DFT results

compound  theory  remark  result
crystalline ScZrN2 on an a-HfO2 substrate, interfacial oxygen 4.5 nm⁻²  r2SCAN meta-GGA  a learned potential made the glass  metal work function after separation from the dielectric 5.295 eV
W3In on an a-Al2O3 substrate  r2SCAN meta-GGA  a learned potential made the glass  metal work function after separation from the dielectric 4.320 eV; work of separation W_sep without relaxation 0.858 J m⁻²